First-principles data

compound	space group	system	method	remark	result
CdZn₂HgSe₃Te	Cm	-	DFT-HSE06	-	hole mass (harmonic mean over directions) 0.256 m_e; energy of mixing from CdZn3Se3Te and CdHg3Se3Te in the Cm structure 0.647 meV/atom
Cd₃HgSTe₃	P3m1	uniaxial [112̄0] strain of -1%	r²SCAN+D4+SOC	-	energy relative to the unstrained cell 0.395 meV/atom; uniaxial stress, positive in tension -0.391 GPa
MgCdSe₂	P4̄m2	(100) in-plane biaxial strain of +1.5%, no out-of-plane cell relaxation	r²SCAN+D4	-	mean electronic relative permittivity 5.221; long-wavelength refractive index (mean over directions) 2.285
YTeCl	P4/nmm	-	MS2	-	volume 25.2 Å³/atom
orthorhombic NiSi	Pnma	uniaxial [100] strain of +2%	WC	-	density of states within about 0.2 eV of the Fermi level 0.257 states/eV per atom
Nb₄Rh₄SbAs₃	P4̄3m	-	MACE-MPA-0 (machine-learned potential)	-	longitudinal speed of sound in a polycrystal 4.965 km/s; transverse speed of sound in a polycrystal 1.898 km/s; elastic Debye temperature 241.4 K
HfZrVN₂	R3m	-	HSEsol	-	calculated band gap 0.00 eV
Sr₂PdPtSn₆	Amm2	-	DFT-r2SCAN	without LO-TO splitting	highest zone-center phonon frequency 193 cm-1
YBiO₂Se	Cmcm	-	DFT-r2SCAN	-	calculated band gap 1.91 eV
omega-phase Ti	-	+2.4% [11̄00] uniaxial strain, lateral dimensions fixed	PET-MAD-S 1.6 (machine-learned potential)	-	energy relative to the unstrained cell 5.421 meV/atom; uniaxial stress, positive in tension 4.146 GPa
Sc₃CuZn₃Si₂	P6̄2m	-	BEEF-vdW	-	volume 16.6 Å³/atom
Pt2Pd3	I4/mmm	+0.5% biaxial strain in the (110) plane	DFT-r2SCAN	-	strain normal to the (110) plane -0.751 %